LaYRh2B2N2 (#99) was studied in r2SCAN meta-GGA, where its states at the Fermi level per eV per atom of its element (La 5d) equals 0.26, its states at the Fermi level per eV per atom of its element (La 4f) equals 0.040, its states at the Fermi level per eV per atom of its element (Y 4d) equals 0.31, its states at the Fermi level per eV per atom of its element (Rh 4d) equals 0.16, its states at the Fermi level per eV per atom of its element (B 2p) equals 0.21 and its states at the Fermi level per eV per atom of its element (N 2p) equals 0.070.

NaCaPuCl6 (#163) was studied in r2SCAN+U, where its calculated band gap equals 2.04 eV.